First-principles data

formula & space group & system & functional & remark & formation energy E$_{f}$ [eV] \\
\hline
Y$_{3}$Rh$_{3}$In$_{2}$ & P6$_{3}$/mcm & neutral point defect $\mathrm{V_{Y}}$, relative to the pure elements, supercell of 32 atoms & HSE & doubtful: it includes the strain energy of another functional's geometry & 3.46 \\
Al$_{4}$NAs$_{3}$ & C2 & neutral point defect $\mathrm{H_{i}}$, relative to the pure elements, supercell of 48 atoms & r²SCAN & doubtful: it includes the strain energy of another functional's geometry & -0.41 \\